{"formula": "α-cristobalite SiO₂(101) terminated by 4.9 non-geminal single silanol groups per nm²", "case": "reaction O-Ge(OMe)3* + Sb(SiMe3)3 → O-Ge(OMe)2(Sb(SiMe3)2)* + SiMe3(OMe) (ligand swap with a co-reactant; following O-H* + Ge(OMe)4 → O-Ge(OMe)3* + MeOH; the grafted Ge is bonded to one O of the surface), surface cell area 1.63 nm²", "xc": "r2SCAN+rVV10", "Bader charge of the reacting Ge atom at the transition state [e]": 2.00, "Bader charge of the reacting O atom at the transition state [e]": -1.28, "Bader charge of the reacting Sb atom at the transition state [e]": -0.50, "Bader charge of the reacting Si atom at the transition state [e]": 2.67}
{"formula": "reaction 11 W(s) + W(C6H6)2(g) → 12 WC(s) + 6 H2(g)", "xc": "r2SCAN+rVV10//rev-vdW-DF2", "remark": "this method missed its lab check, putting depositions too far uphill", "electronic reaction energy [eV]": -8.09, "reaction free energy with each gas at 1 bar (200 °C) [eV]": -11.89, "reaction free energy with each gas at 1 bar (300 °C) [eV]": -12.38, "reaction free energy with each gas at 1 bar (400 °C) [eV]": -12.86}